First-principles data

1. Rh5CoAl4, (110) film, roughly 8 angstroms thick: HSE06 density of states within about 0.2 eV of the Fermi energy 0.319 states/eV per atom, spin polarisation of the electronic states near the Fermi level -3.49 %, highest spin moment of any atom 2.499 μB
2. CdZn4O5 [#44]: HSE06 computed largest gap near EF 1.950 eV, computed energy separation between the highest filled and lowest empty states 1.950 eV